revTPSS predicts that a neutral W vacancy in ZrV4W (F-43m) (24-atom cell, from the pure elements) (remark: doubtful: it includes the strain energy of another functional's geometry) has a defect formation energy of 5.0 eV.
GGA-PBEsol gives trigonal ZnMgS₂ (P3m1, No. 156) a volume of 21 Å³/atom.
GGA-PBEsol gives the (11-20) surface of NiSnSb2 (P3m1) (6.1 Å film) a mean distance to the nearest neighbour of 2.566 Å, a distance between the film's outermost nuclei of 4.971 Å and a shortest distance between two atoms of 2.397 Å.
GGA-PBEsol gives a (100)-oriented tetragonal Ni₂CoW surface (I4/mmm, No. 139) (3.5 Å slab) a mean distance to the nearest neighbour of 2.362 Å, a distance between the film's outermost nuclei of 1.696 Å and a shortest distance between two atoms of 2.287 Å.
r2SCAN+D3(BJ) predicts that an ultrathin sheet of rhombohedral BiSbSe₂Te (R3m, No. 160) (thickness 1 layer) has a mean distance to the nearest neighbour of 2.896 Å, a height between the outermost atoms of 7.218 Å and a lattice constant a of 4.155 Å.
GGA-PBEsol gives a (112̄0)-oriented rhombohedral PdRh₂Ru surface (R3̄m, No. 166) (8.0 Å slab) a work function of 4.7 eV.
PET-OMat-S (machine-learned potential) predicts that the Sb_{Sn} defect (site 4 of 4) in hexagonal Sn₃InAu₂ (P6̄m2, No. 187) (substituted fraction x = 1/18) has a substitution energy of 0.4 eV.
HSEsol gives an ultrathin sheet of YSI an ionization energy of 7.3 eV.
HSE gives the v_{Ge}× defect (site 8 of 13) in monoclinic SnGe₁₃ (Cm, No. 8) (42 atoms/cell) a theoretical gap between filled and empty levels of 0.000 eV.
AM05 predicts that hexagonal Al₂RuHf₆ (P6̄2m, No. 189) has a density of states within about 0.4 eV of the Fermi level of 0.963 states/eV per atom.
GGA-PBEsol gives a (100)-oriented orthorhombic Ag₂SiSe₃ surface (Cmc2₁, No. 36) (18.0 Å slab) a surface energy of 0.1 J/m2.
r2SCAN+SOC gives the (10-10) surface of Ti2InN (P63/mmc) (7.9 Å film) a work function of 3.7 eV.